TlAgTi2V2O10 (Pna2_1) by r²SCAN+U => formation energy -2.37 eV/atom
Mg2SnSb2 (P-3m1) by r²SCAN+rVV10 => formation energy -0.28 eV/atom
Al4GeO8 (P4_2/nnm) by HSE06 hybrid DFT => computed least direct gap 5.79 eV, computed band gap with spin-orbit coupling 5.78 eV
La3Ru2P2O4 (I4/mmm), spin-orbit: if heavy by r2SCAN meta-GGA => phonon-limited resistivity at 300 K along the best direction 20.46 μΩ cm, ratio of the highest to the lowest resistivity by direction 936.75, phonon-limited resistivity at 77 K by Ziman's formula in r2SCAN, with any correction for spin-orbit coupling 3.19 μΩ cm, rise of the phonon-limited resistivity with temperature at 300 K in r2SCAN, with any correction for spin-orbit coupling 0.406 % per K, Drude lifetime of the electrons at 300 K in r2SCAN, with any correction for spin-orbit coupling 25.1 fs, plasma energy in r2SCAN, with any correction for spin-orbit coupling 2.52 eV